| Crystal | Space group | Case | Functional | Remark | Result |
|---|---|---|---|---|---|
| GaAs | - | vanadium replacing Ga, minimum-energy configuration at every charge state | DD-r2SCAN | - | (0/-1) charge transition level above the VBM 1.27 eV; pressure coefficient of the (0/-1) transition level relative to the valence band maximum 15 meV/GPa; pressure coefficient of E$_C$ − ε(0/-1) 99 meV/GPa |
| Si replacing one Ge atom in isolated 1L puckered GeS | - | - | DFT-HSE06 | the defect holds the carrier little better than the perfect sheet does; an unsure charge correction; such values missed their lab check | (0/-2) charge transition level above the VBM 2.55 eV; (0/-2) charge transition level below the CBM -0.09 eV; defect level ε(0/-2) with respect to the vacuum level -3.04 eV |
| cubic Sc$_2$O$_3$ | - | As replacing O | DFT-HSE06 | an unsure finite-size correction; the carriers may be the host's own; a charge may not be stable; the host's gap may be too narrow; not checked against measurements | (+7/+5) charge transition level above the VBM 0.48 eV; (+7/+5) charge transition level below the CBM 5.23 eV |
| monoclinic HfO$_2$ | No. 14 | pair made of an O-site vacancy and interstitial H, oxygen site having 4 hafnium neighbours, mean distance 2.20 Å, excess of spin-up over spin-down worth 0 μB at charge -1 and 1 μB at charge -2 | HISS | this method missed its lab check | (-1/-2) charge transition level above the VBM 6.18 eV; (-1/-2) charge transition level below the CBM 0.40 eV |
| sapphire (Al$_2$O$_3$) | - | pair made of Ca replacing Al and Cl replacing O, minimum-energy configuration at every charge state | DD-r2SCAN | not checked against measurements | (+1/0) charge transition level above the VBM 1.80 eV; pressure coefficient of the (+1/0) transition level relative to the valence band maximum -4 meV/GPa; pressure coefficient of E$_C$ − ε(+1/0) 54 meV/GPa |
| 4H-SiC | No. 186 | pair made of antisite Si on the C sublattice and interstitial F, C_h site, net magnetic moment 1 μB when the charge is 0 and 0 μB when it is -1 | HISS | one charge is never the lowest (negative U); this method missed its lab check | (0/-1) charge transition level above the VBM 1.42 eV; (0/-1) charge transition level below the CBM 2.26 eV |
| GaN | - | pair made of Li replacing Ga and S replacing N, M$_{tot}$ = 2 μ_B at q = +1, M$_{tot}$ = 1 μ_B at q = 0 | HISS | this method missed its lab check | (+1/0) charge transition level above the VBM 0.73 eV; (+1/0) charge transition level below the CBM 3.33 eV |
| 1T-HfS$_2$ | - | Ag replacing Hf | DD-RSH-CAM | less sure for a partly filled d or f shell; a charge may not be stable | (+1/0) charge transition level above the VBM 0.03 eV; (+1/0) charge transition level below the CBM 2.03 eV |
| monoclinic As$_2$Se$_3$ | - | Bi replacing Se, 4e Wyckoff site, 2 As neighbours, mean distance 2.45 Å | DFT-HSE06 | spin-orbit coupling matters here, and is left out; not checked against measurements | (+1/0) charge transition level above the VBM 0.63 eV; (+1/0) charge transition level below the CBM 1.41 eV; (0/-1) charge transition level above the VBM 1.16 eV; (0/-1) charge transition level below the CBM 0.88 eV |
| 2H-MoSe$_2$ | - | Er replacing Mo | DFT-HSE06 | a charge may not be stable; not checked against measurements; 4f levels left out | (-2/-3) charge transition level above the VBM 1.36 eV; (-2/-3) charge transition level below the CBM 0.05 eV |
| monoclinic Al$_7$BN$_8$ | No. 8 | Bi replacing B, chemically ordered alloy | G0W0 from r2SCAN + r2SCAN relaxation energies | spin-orbit coupling matters here, and is left out; the host's gap may be too narrow; not converged with the cell's size; not checked against measurements | (+2/+1) charge transition level above the VBM 1.65 eV; (+1/0) charge transition level above the VBM 2.19 eV; (0/-2) charge transition level above the VBM 4.56 eV |
| orthorhombic YF$_3$ | No. 62 | H replacing F, 8d site, nearest neighbors 3 Y + 8 F, mean bond length 2.55 Å | G0W0 from r2SCAN + r2SCAN relaxation energies | the carriers may be the host's own; a charge may not be stable; the host's gap may be too narrow; the carriers probably lie mostly on the host's atoms; not converged with the cell's size; not checked against measurements | (0/-1) charge transition level above the VBM 11.39 eV; (-1/-2) charge transition level above the VBM 10.66 eV |
| ordered Hf$_{0.5}$Zr$_{0.5}$O$_2$ | No. 7 | pair made of Al replacing Zr and interstitial H, net spin moment: 1 μB for charge -1, 0 μB for charge -2, metastable defect configuration for charge -2 | DD-r2SCAN | one charge is never the lowest (negative U); the host itself traps this carrier about as well | (-1/-2) charge transition level above the VBM 5.96 eV; (-1/-2) charge transition level below the CBM 0.37 eV |
| tetragonal ordered Ga$_{0.5}$Al$_{0.5}$Sb | No. 115 | C replacing Ga, chemically ordered alloy | DFT-HSE06 | spin-orbit coupling matters here, and is left out; this method missed its lab check | (+1/0) charge transition level above the VBM 0.64 eV; (+1/0) charge transition level below the CBM 0.45 eV; (0/-1) charge transition level above the VBM 0.93 eV; (0/-1) charge transition level below the CBM 0.16 eV |
| cubic ordered ZnSe$_{0.25}$S$_{0.75}$ | No. 215 | interstitial Ar, chemically ordered alloy | r2SCAN with HSE06 band edges | the carriers may be the host's own; a lower state may be missing; the host's gap may be too narrow | (+2/0) charge transition level above the VBM 0.99 eV; (+2/0) charge transition level below the CBM 2.04 eV |
| vacancy of B beside O on N's site in free-standing monolayer h-BN | - | - | dielectric-dependent range-separated hybrid r2SCAN | such values missed their lab check | (0/-1) charge transition level above the VBM 4.28 eV; defect level ε(0/-1) with respect to the vacuum level -3.56 eV |